Ti3MnGa2C2 (P3m1) was studied in r²SCAN, where its Ti 3d partial density of states at the Fermi level per eV per Ti atom equals 0.89, its Mn 3d partial density of states at the Fermi level per eV per Mn atom equals 1.02, its Ga 4s partial density of states at the Fermi level per eV per Ga atom equals 0.021, its Ga 4p partial density of states at the Fermi level per eV per Ga atom equals 0.17 and its C 2p partial density of states at the Fermi level per eV per C atom equals 0.14.
Cl5 Cs2 Tl3 (#12) was studied in r²SCAN+rVV10, where its mean net atomic charge of Cs from Bader analysis equals 0.86 e, its mean net atomic charge of Tl from Bader analysis equals 0.71 e and its mean net atomic charge of Cl from Bader analysis equals -0.77 e.
La3 N1 Sb1 (#127) was studied in r²SCAN+rVV10, where its Bader volume averaged over La sites equals 24.1 Å³, its Bader volume averaged over Sb sites equals 42.9 Å³ and its Bader volume averaged over N sites equals 14.4 Å³.
Within r²SCAN+U+rVV10, Cl5 Mn3 O1 (#2) is found to have a mean net atomic charge of Mn from Bader analysis of 1.54 e, a mean net atomic charge of O from Bader analysis of -1.16 e and a mean net atomic charge of Cl from Bader analysis of -0.69 e.
K4Fe2O5 (P21/c) was studied in r²SCAN+U, where its K 3p orbital occupancy per atom equals 5.9, its centroid of the occupied K 3p PDOS (E$_{VBM}$ = 0) equals -12.65 eV, its Fe 3d orbital occupancy per atom equals 5.8, its centroid of the occupied Fe 3d PDOS (E$_{VBM}$ = 0) equals -4.69 eV, its O 2p orbital occupancy per atom equals 5.2 and its centroid of the occupied O 2p PDOS (E$_{VBM}$ = 0) equals -1.76 eV.
Within r²SCAN+rVV10, Na3La2PrTe6 (C2/m) (remark: 4f levels left out) is found to have a theoretical minimum direct energy gap of 2.00 eV, a theoretical fundamental gap including spin–orbit effects of 1.41 eV and a theoretical E$_g$^dir (with SOC) of 1.88 eV.
Within r²SCAN, Y5Ag2Te (I4/mcm) is found to have a formation energy per atom of -0.53 eV atom⁻¹.
Within r²SCAN, LiTmSn (P63mc) is found to have a bulk modulus of 60 GPa.